DFT results

With transition-state theory on HSE06-D3(BJ)//r²SCAN+rVV10, we obtain for the reaction MoCl5 → MoCl4* + Cl* at a full inhibitor layer of benzenethiol (bound by PhSH + OH* → C6H5S* + H2O; 2.7 per nm²), less one molecule per cell, on amorphous Al2O3 with 7.2 OH per nm² (1.11 nm² cell, gas at 10 Pa) (remark: not checked against measurements; its electronic state is in doubt; one patch of a glass that a learned potential made; the product can fall back, so it assumes a further step that takes 1 s; the slab has a lower form; with estimated vibrations) a log10 of the site-normalized net reaction rate in s⁻¹ at 250 °C, with competing channels neglected of -3.5, a log10 of the site-normalized net reaction rate in s⁻¹ at 400 °C, with competing channels neglected of -4.5 and a log10 of the site-normalized net reaction rate in s⁻¹ at 550 °C, with competing channels neglected of -6.2. With transition-state theory on ωB97M-V//r²SCAN+rVV10, we obtain for the reaction RuO4 → RuO4 (which only trades O with the surface, and is left with no bond to it) on amorphous SiO2 with 4.1 F per nm² (1.45 nm² cell, gas at 10 Pa) (remark: r2SCAN+rVV10 missed its lab check on sticking probabilities; a product has no bond to the surface, and might desorb; its electronic state is in doubt; one patch of a glass that a learned potential made; other bonds change too; the slab has a lower form; with estimated vibrations) a log10 of the site-normalized net reaction rate in s⁻¹ at 150 °C, with competing channels neglected of -24.3, a log10 of the site-normalized net reaction rate in s⁻¹ at 250 °C, with competing channels neglected of -19.6, a log10 of the site-normalized net reaction rate in s⁻¹ at 350 °C, with competing channels neglected of -16.5 and a log10 of the site-normalized net reaction rate in s⁻¹ at 450 °C, with competing channels neglected of -14.1. Calculations on the reaction [C2H4S2]H* + MoCl5 → [C2H4S2]MoCl4* + HCl at a full inhibitor layer of 1,2-ethanedithiol (bound by ethanedithiol + NH2* → C2H5S2* + NH3; 3.4 per nm²) on amorphous Si$_{3}$N$_{4}$ surface with 4.3 NH$_{2}$ nm⁻² and 4.3 NH nm⁻² (cell footprint 1.16 nm², gas pressure set to 10 Pa) with transition-state theory on rev-vdW-DF2//r²SCAN+rVV10 (remark: not checked against measurements; its edge-sharing tetrahedra may be unusually reactive; one patch of a glass that a learned potential made; the reference layer relaxed to a lower form; the slab has a lower form; with estimated vibrations) yield a log10 of the site-normalized net reaction rate in s⁻¹ at 250 °C, with competing channels neglected of 1.7, a log10 of the site-normalized net reaction rate in s⁻¹ at 400 °C, with competing channels neglected of 1.2 and a log10 of the site-normalized net reaction rate in s⁻¹ at 550 °C, with competing channels neglected of 0.9. With transition-state theory on rev-vdW-DF2//r²SCAN+rVV10, we obtain for the reaction [C5HF6O2]* + HfCl4 → Cl* + [C5HF6O2]HfCl3* at a full inhibitor layer of hexafluoroacetylacetone (enol) (bound by Hhfac → C5HO2F6* + ½ H2; 2.5 per nm²) on clean Ru(0001) (cell footprint 1.57 nm², gas pressure set to 10 Pa) (remark: not checked against measurements; from a constrained structure, not a true saddle; the product can fall back, so it assumes a further step that takes 1 s; the top may be a constrained point on the way into the layer; with estimated vibrations) a log10 of the site-normalized net reaction rate in s⁻¹ at 150 °C, with competing channels neglected of -12.3, a log10 of the site-normalized net reaction rate in s⁻¹ at 250 °C, with competing channels neglected of -12.5 and a log10 of the site-normalized net reaction rate in s⁻¹ at 350 °C, with competing channels neglected of -12.5. With transition-state theory on rev-vdW-DF2//r²SCAN+rVV10, we obtain for the reaction C5HF6O2* + H2 → Hhfac + H* at a full inhibitor layer of hexafluoroacetylacetone (enol) (bound by Hhfac → C5HO2F6* + ½ H2; 2.0 per nm²) on clean W(110) (cell footprint 1.48 nm², gas pressure set to 10 Pa) (remark: r2SCAN+rVV10 missed its lab check on layers' densities and losses; the adsorbed molecule has a nearly broken bond) a log10 of the site-normalized net reaction rate in s⁻¹ at 150 °C, with competing channels neglected of -33.9, a log10 of the site-normalized net reaction rate in s⁻¹ at 250 °C, with competing channels neglected of -23.5, a log10 of the site-normalized net reaction rate in s⁻¹ at 350 °C, with competing channels neglected of -16.9 and a log10 of the site-normalized net reaction rate in s⁻¹ at 450 °C, with competing channels neglected of -13.2. With transition-state theory on HSE06-D3(BJ)//r²SCAN+rVV10, we obtain for the reaction O-H* + Hf(MeCp)2Me(OMe) → O-Hf(MeCp)2(OMe)* + CH4 (Hf(MeCp)2Me(OMe) = methoxo(methyl)bis(methylcyclopentadienyl)hafnium) at a full inhibitor layer of aniline (bound by aniline + OH* → C6H6N* + H2O; 4.2 per nm²), less one molecule per cell, on a-HfO$_{2}$ with an OH site density of 6.7 sites/nm² (cell footprint 1.19 nm², gas pressure set to 10 Pa) (remark: not checked against measurements; a surface atom is drawn up, over an unknown barrier; an unconfirmed saddle; one patch of a glass that a learned potential made; with estimated vibrations) a log10 of the site-normalized net reaction rate in s⁻¹ at 150 °C, with competing channels neglected of -23.4, a log10 of the site-normalized net reaction rate in s⁻¹ at 250 °C, with competing channels neglected of -19.8 and a log10 of the site-normalized net reaction rate in s⁻¹ at 350 °C, with competing channels neglected of -17.4.